First-principles data

r²SCAN run on CsRb2Ca2F7 (I4/mmm) finished: in-plane (ab) electron effective mass = 0.54 m_e, electron effective mass along the c axis = 0.80 m_e
r2SCAN+rVV10 run on La7PdCl12 (P-1) finished: electron effective mass at 8° from [111] = 1.3 m_e, electron effective mass at 19° from [1−10] = 3.8 m_e, electron effective mass at 23° from [11−1] = 8.0 m_e
r2SCAN+rVV10 run on C21H14O2Se (#1) finished: electron effective mass at 18° from [1−10] = 7.8 m_e, electron effective mass at 4° from [110] = 10 m_e, m_e* at 6° from the ab-plane normal = 25 m_e
r2SCAN+rVV10 run on SrLaCuSe3 (#11) finished: m_e*[010] = 0.37 m_e, m_e* (2° from [100]) = 0.42 m_e, m_e* at 2° from the ab-plane normal = 3.8 m_e
r²SCAN run on Nb2Pt3S8 (#55) finished: electron effective mass along the c axis = 0.22 m_e, m_e*[010] = 3.2 m_e, a-axis electron effective mass = 5.5 m_e
r2SCAN+rVV10 run on Ca4SbTe2I (#139) finished: in-plane (ab) electron effective mass = 0.30 m_e, electron effective mass along the c axis = 0.59 m_e
r²SCAN run on LaTmO3 (Pnma) finished: a-axis electron effective mass = 2.2 m_e, m_e*[010] = 2.3 m_e, electron effective mass along the c axis = 8.9 m_e
r2SCAN+U run on NaFeCmWO6 (#4) finished: m_e*[010] = 1.9 m_e, electron mass in a direction 18° away from the perpendicular to the b–c plane = 11 m_e
r2SCAN+U run on MgMn2(PO4)2F2 (#1) finished: a-axis electron effective mass = 2.4 m_e, electron effective mass at 10° from [01−1] = 15 m_e
r²SCAN run on ErSeF (#62) finished: m_e*[010] = 0.32 m_e, electron effective mass along the c axis = 1.8 m_e, a-axis electron effective mass = 2.0 m_e
r²SCAN run on K3SnF7 (Cm) finished: m_e* at 5° from the ab-plane normal = 0.72 m_e, m_e*[010] = 0.73 m_e, m_e* (5° from [100]) = 0.74 m_e
r2SCAN+rVV10 run on BPBr6 (#62) finished: m_e*[010] = 1.1 m_e, electron effective mass along the c axis = 3.9 m_e, a-axis electron effective mass = 6.1 m_e
r²SCAN run on CaZr(AsO4)2 (#12) finished: m_e*[010] = 0.56 m_e, m_e* (3° from [100]) = 1.0 m_e, m_e* at 3° from the ab-plane normal = 3.5 m_e
r2SCAN+U run on SrMo2O2(P2O7)2 (#14) finished: m_e*[010] = 44 m_e
r²SCAN run on La3NiInS7 (#173) finished: in-plane (ab) electron effective mass = 9.8 m_e, electron effective mass along the c axis = 6.1 m_e
r2SCAN+rVV10 run on K5Br4F (#139) finished: in-plane (ab) electron effective mass = 0.49 m_e, electron effective mass along the c axis = 0.76 m_e